Simulation summary

Within HSE06, the vacancy–gallium complex (V_Al–Ga_Al) in AlN (charge -2, spin 1/2, about Cs symmetry, nucleus: Al with 4 N at 1.80 to 1.93 Å, 3.8 Å from the atom with the most spin, mean of 2 alike) is found to have a ²⁷Al quadrupolar coupling constant of -8.87 MHz, an asymmetry parameter of the electric-field-gradient (EFG) tensor of 0.16 and a ∫(ρ↑ − ρ↓) dV over the atom's Voronoi cell of -0.001 electrons.